Simulation summary

CaNiAu (Imma) | GGA-PBEsol | electrical resistivity at 300 K: 15.8 μΩ·cm
Hf2Zr2CN3 (P4/mmm, tetragonal), on the lattice of Hf2Nb2CN3 | GGA-PBEsol | electrical resistivity at 300 K: 10.0 μΩ·cm
SrBa2Zn2Ga2 (R-3m, rhombohedral) | r²SCAN | electrical resistivity at 300 K: 88.0 μΩ·cm
TiTaCu (P4/nmm) | GGA-PBEsol | electrical resistivity at 300 K: 23.1 μΩ·cm
HfZrCS (P-6m2) | GGA-PBEsol | electrical resistivity at 300 K: 12.9 μΩ·cm
NbNiSi (I4/mmm), on the lattice of ZrNiSi | GGA-PBEsol | electrical resistivity at 300 K: 37.0 μΩ·cm
TaWMo2N4 (Amm2, orthorhombic) | GGA-PBEsol | electrical resistivity at 300 K: 38.6 μΩ·cm
TiNb3B4 (Pmm2, orthorhombic) | GGA-PBEsol | electrical resistivity at 300 K: 13.7 μΩ·cm
La3SeS2 (P-3m1, trigonal), on the lattice of Y3SeS2 | r²SCAN | electrical resistivity at 300 K: 13.3 μΩ·cm
VCuAl2 (P4/mmm, tetragonal), on the lattice of VPtAl2 | GGA-PBEsol | electrical resistivity at 300 K: 11.5 μΩ·cm
ScPd2Ag (P4/mmm, tetragonal) | r²SCAN | electrical resistivity at 300 K: 14.8 μΩ·cm
Ca2Mg3Pd (R-3m) | r²SCAN | electrical resistivity at 300 K: 13.7 μΩ·cm
NiVP2 (P63/mmc) | r²SCAN | electrical resistivity at 300 K: 25.4 μΩ·cm
V2W3N5 (P-6m2, hexagonal) | GGA-PBEsol | electrical resistivity at 300 K: 19.4 μΩ·cm
YSc2 (R-3m) | GGA-PBEsol | electrical resistivity at 300 K: 61.3 μΩ·cm
MoN (R3m, rhombohedral) | GGA-PBEsol | electrical resistivity at 300 K: 19.0 μΩ·cm